Computed values

Formula; Symmetry; Method; Remark; Energy of formation [eV/atom]
triclinic C8H7BrO2Ru; P-1, #2; r²SCAN+D3(BJ); -; -0.30
hexagonal ZnRhLa; P-62m, #189; SevenNet-0 (machine-learned potential); -; -0.68
triclinic Cu4Co2Al; P1, #1; MACE-MPA-0 (machine-learned potential); -; -0.03
tetragonal Pt2Sc3Mg; P4/mmm, #123; DFT (LDA); doubtful: it includes the strain energy of another functional's geometry; -0.83